Simulation summary

## SrCa11(O2)6F12 in P1
DFT-r2SCAN results
formation enthalpy: -3.19 eV per atom

## RhBiSb(11$\bar{1}$) slab in P2$_1$/c, No. 14
RPBE results
work function: 3.98 eV